Calculated properties

At the optB86b-vdW level, Ga6SbIO14F2 (C2/m) shows a magnetic moment per atom of 0.00 μB per atom.
According to r²SCAN, HfZrF8 (C2) has a volume per atom of 12.2 Å3/atom.